First-principles data

TiGe₂/BP(001) contact; r²SCAN; interface energy E_int: 1.20 J/m2